Computed values

HSE06 with spin-orbit coupling predicts that wurtzite MgTe has a HSE06 spin-splitting energy ΔE at the CBM of 0.000 meV, a HSE06 k-linear spin-splitting coefficient at the CBM of 0.02 eV Å, a HSE06 Rashba fraction of the CBM spin texture of 0.00 %, a valley splitting energy at the top of the valence band with the HSE06 hybrid functional of 0.000 meV and a HSE06 lowest direct band gap minus fundamental band gap, both including spin–orbit coupling of 0.00 eV.

HSE06 with spin-orbit coupling predicts that monoclinic Ag2HgSeSiTe3 (space group Cm) has a HSE06 spin-splitting energy ΔE at the CBM of 13 meV, a HSE06 k-linear spin-splitting coefficient at the CBM of 0.85 eV Å, a HSE06 Rashba fraction of the CBM spin texture of 93 %, a uniaxial spin fraction at the CB edge (HSE06) of 75 %, a HSE06-calculated overall uniaxial share of spin polarisation at the conduction band edge of 75 % and a valley splitting energy at the top of the valence band with the HSE06 hybrid functional of 0.000 meV.

HSE06 with spin-orbit coupling gives orthorhombic Cd4SeTe3 (space group Pmm2) a HSE06 spin-splitting energy ΔE at the CBM of 0.000 meV, a HSE06 k-linear spin-splitting coefficient at the CBM of 0.03 eV Å, a HSE06 Rashba fraction of the CBM spin texture of 0.00 %, a valley splitting energy at the top of the valence band with the HSE06 hybrid functional of 0.000 meV and a HSE06 lowest direct band gap minus fundamental band gap, both including spin–orbit coupling of 0.00 eV.

HSE06 with spin-orbit coupling gives Bi2GeO5 (space group Cmc21) a HSE06 spin-splitting energy ΔE at the CBM of 0.000 meV, a HSE06 k-linear spin-splitting coefficient at the CBM of 0.14 eV Å, a HSE06 Rashba fraction of the CBM spin texture of 36 %, a uniaxial spin fraction at the CB edge (HSE06) of 98 %, a HSE06-calculated overall uniaxial share of spin polarisation at the conduction band edge of 98 % and a valley splitting energy at the top of the valence band with the HSE06 hybrid functional of 0.000 meV.